Calculated properties

reaction Ru(acac)* → Ru* + acac* on Ru(10-15), acac: acetylacetonate
functional: RPBE//rev-vdW-DF2
barrier height from the adsorbed reactant to the transition state: 0.48 eV

elementary step SiH* → H* + Si* on F/Mo(110) (F precoverage 10.7 nm⁻²), 1.12 nm² cell
functional: rev-vdW-DF2
remark: this method missed its lab check on clean surfaces' barriers; the layer rearranges into a higher form than its reference, and a lower one may exist; the layer has a lower arrangement that the search missed; the saddle is mainly another motion than the bond's breaking
barrier height from the adsorbed reactant to the transition state: 0.26 eV
reverse barrier referenced to the products adsorbed separately: 0.43 eV